Relaxed structures from a DFT study of AlI2 adsorbed on Mo(111)

They can include metastable forms and reference structures, such as a clean host or a free molecule. Learned potentials proposed many of the starting structures, and made any amorphous part.

A slab (AlI2Mo84), relaxed in rev-vdW-DF2 with the first 42 atoms held:
87
Lattice="11.7814 0 0 -5.8907 10.203 0 0 0 25" pbc="T T F"
Mo 9.257 0.486 6
Mo 1.683 1.943 6
Mo 5.891 3.401 6
Mo -1.683 4.859 6
Mo 2.525 6.316 6
Mo 6.732 7.774 6
Mo -0.841 9.231 6
Mo 6.732 0.972 6.909
Mo -0.841 2.429 6.909
Mo 3.366 3.887 6.909
Mo 7.574 5.344 6.909
Mo 0 6.802 6.909
Mo 4.208 8.26 6.909
Mo -3.366 9.717 6.909
Mo 0 0 7.818
Mo 4.208 1.458 7.818
Mo 8.415 2.915 7.818
Mo 0.842 4.373 7.818
Mo 5.049 5.83 7.818
Mo -2.525 7.288 7.818
Mo 1.683 8.745 7.818
Mo 9.257 0.486 8.727
Mo 1.683 1.943 8.727
Mo 5.891 3.401 8.727
Mo -1.683 4.859 8.727
Mo 2.525 6.316 8.727
Mo 6.732 7.774 8.727
Mo -0.841 9.231 8.727
Mo 6.732 0.972 9.636
Mo -0.841 2.429 9.636
Mo 3.366 3.887 9.636
Mo 7.574 5.344 9.636
Mo 0 6.802 9.636
Mo 4.208 8.26 9.636
Mo -3.366 9.717 9.636
Mo 0 0 10.545
Mo 4.208 1.458 10.545
Mo 8.415 2.915 10.545
Mo 0.842 4.373 10.545
Mo 5.049 5.83 10.545
Mo -2.525 7.288 10.545
Mo 1.683 8.745 10.545
Mo 9.263 0.487 11.463
Mo 1.682 1.94 11.474
Mo 5.888 3.4 11.468
Mo -1.681 4.859 11.467
Mo 2.526 6.314 11.455
Mo 6.736 7.772 11.471
Mo -0.851 9.232 11.464
Mo 6.727 0.963 12.373
Mo -0.838 2.425 12.402
Mo 3.358 3.877 12.386
Mo 7.573 5.346 12.392
Mo -0.013 6.802 12.385
Mo 4.213 8.263 12.39
Mo -3.369 9.716 12.403
Mo 4.195 1.466 13.296
Mo 8.413 2.903 13.286
Mo 0.845 4.366 13.297
Mo 5.044 5.826 13.302
Mo -2.518 7.286 13.305
Mo 1.674 8.763 13.25
Mo 5.882 10.178 13.309
Mo 2.52 6.344 14.122
Mo 9.245 0.469 14.249
Mo 5.884 3.395 14.197
Mo 1.681 1.935 14.29
Mo -1.691 4.854 14.274
Mo 6.72 7.75 14.284
Mo -0.846 9.232 14.256
Mo 6.727 0.964 15.005
Mo -0.872 2.39 15.02
Mo 7.59 5.317 15.013
Mo -3.362 9.709 15.034
Mo 3.333 3.902 15.114
Mo 0.031 6.812 15.057
Mo 4.17 8.23 15.074
Mo 8.409 2.901 15.747
Mo 4.229 1.438 15.791
Mo 0.789 4.38 15.767
Mo 5.075 5.812 15.812
Mo -2.53 7.281 15.754
Mo 5.882 10.18 15.758
Mo 1.624 8.841 15.865
Al 2.467 6.334 16.74
I 4.742 3.506 17.709
I 1.868 8.354 18.613
